{"formula": "gaseous PtCl2(CO)2", "case": "name: dicarbonyldichloroplatinum", "xc": "CCSD(T)//ωB97X-D3(BJ)", "remark": "not checked against measurements", "IE_v [eV]": 10.25, "IP_ad [eV]": 9.75, "vertical electron affinity EA_v [eV]": 0.97, "EA_adiab [eV]": 1.78, "E(neutral) − E(anion) at the anion's equilibrium geometry [eV]": 2.80}
{"formula": "gaseous Y(iPr)Cl2", "case": "name: dichloro(isopropyl)yttrium", "xc": "PBE0-D3(BJ)//ωB97X-D3(BJ)", "remark": "not checked against measurements", "IE_v [eV]": 8.34, "IP_ad [eV]": 7.47, "vertical electron affinity EA_v [eV]": 0.90, "EA_adiab [eV]": 1.08, "E(neutral) − E(anion) at the anion's equilibrium geometry [eV]": 1.23}
{"formula": "gaseous Nb(SiMe3)Cl4", "case": "name: tetrachloro(trimethylsilyl)niobium", "xc": "r2SCAN-D4//ωB97X-D3(BJ)", "remark": "not checked against measurements", "IE_v [eV]": 8.43, "adiabatic ionization energy (rearranged cation) [eV]": 6.76, "vertical electron affinity EA_v [eV]": 1.93, "EA_adiab [eV]": 2.47, "E(neutral) − E(anion) at the anion's equilibrium geometry [eV]": 2.76}
{"formula": "gaseous MgCp(vinyl)", "case": "name: (cyclopentadienyl)(vinyl)magnesium", "xc": "B2GP-PLYP-D3(BJ)//ωB97X-D3(BJ)", "remark": "not checked against measurements", "IE_v [eV]": 8.88, "IP_ad [eV]": 8.18}
{"formula": "gaseous SeCl(OtBu)", "case": "name: (tert-butoxo)chloroselenium", "xc": "PBE0-D3(BJ)//ωB97X-D3(BJ)", "remark": "not checked against measurements", "IE_v [eV]": 8.53, "EA_adiab [eV]": 1.69, "E(neutral) − E(anion) at the anion's equilibrium geometry [eV]": 3.28}
{"formula": "gaseous Ga(OH)(Me-amd)2", "case": "name: bis(N,N'-dimethylacetamidinato)(hydroxo)gallium", "xc": "B2GP-PLYP-D3(BJ)//ωB97X-D3(BJ)", "remark": "not checked against measurements", "IE_v [eV]": 7.54, "IP_ad [eV]": 7.08}
{"formula": "gaseous Ti(tBu)(OMe)3", "case": "name: (tert-butyl)trimethoxotitanium", "xc": "ωB97M-V//ωB97X-D3(BJ)", "remark": "not checked against measurements", "IE_v [eV]": 7.92, "IP_ad [eV]": 7.09, "EA_adiab [eV]": 0.44, "E(neutral) − E(anion) at the anion's equilibrium geometry [eV]": 1.22}
{"formula": "gaseous CoCp(C2Me2)", "case": "name: (2-butyne)(cyclopentadienyl)cobalt", "xc": "ωB97M-V//ωB97X-D3(BJ)", "remark": "not checked against measurements; a ground state's spin is unsure; spin-contaminated", "IE_v [eV]": 7.24}
{"formula": "gaseous AlCl3(PMe3)", "case": "name: trichloro(trimethylphosphine)aluminium", "xc": "CCSD(T)//ωB97X-D3(BJ)", "remark": "not checked against measurements", "IE_v [eV]": 10.23, "IP_ad [eV]": 9.25}
{"formula": "gaseous Ni(MeCp)(OH)", "case": "name: hydroxo(methylcyclopentadienyl)nickel", "xc": "CCSD(T)//ωB97X-D3(BJ)", "remark": "not checked against measurements", "IE_v [eV]": 8.08, "IP_ad [eV]": 7.75, "vertical electron affinity EA_v [eV]": 0.79, "EA_adiab [eV]": 1.05, "E(neutral) − E(anion) at the anion's equilibrium geometry [eV]": 1.81}
{"formula": "gaseous P(NEtMe)2(OH)", "case": "name: bis(ethylmethylamino)(hydroxy)phosphine", "xc": "r2SCAN-D4//ωB97X-D3(BJ)", "remark": "not checked against measurements", "IE_v [eV]": 7.30, "IP_ad [eV]": 6.81}
{"formula": "gaseous Ni(allyl)(hfac)", "case": "name: (allyl)(hexafluoroacetylacetonato)nickel", "xc": "B2GP-PLYP-D3(BJ)//ωB97X-D3(BJ)", "remark": "not checked against measurements; the double hybrid and the other functionals disagree; spin-contaminated", "IE_v [eV]": 8.91}
{"formula": "gaseous MnEt(CO)5", "case": "name: pentacarbonyl(ethyl)manganese", "xc": "r2SCAN-D4//ωB97X-D3(BJ)", "remark": "not checked against measurements; the double hybrid and the other functionals disagree", "IE_v [eV]": 8.73, "IP_ad [eV]": 8.18}